Calculated properties

According to PET-OMAD-S+D3(BJ) (machine-learned potential), Ga$_3$InTeSe$_3$ in P3m1 ((0001) biaxial strain, ε = +1.5%) (remark: without LO-TO splitting) has a top optical phonon of 289 cm⁻¹.
At the r2SCAN+D3(BJ) level, Zr$_2$Hf$_3$S$_3$Se$_7$ in P3m1 ((0001) biaxial strain, ε = +0.75%) shows a calculated smallest direct gap of 1.362 eV.
At the PET-OMat-S (machine-learned potential) level, the Fe-Pt-Ni compound Fe$_3$PtNi$_2$ in P4/mmm shows an energy of formation of -0.09 eV per atom.
At the DFT-PBEsol level, zinc chromium germanide (Zn$_2$CrGe$_2$) in Imm2 shows a density of states within about 0.2 eV of the Fermi level of 0.357 states/eV per atom, a spin polarisation near the Fermi level of -26.29 % and a largest spin moment on one atom of 1.989 μB.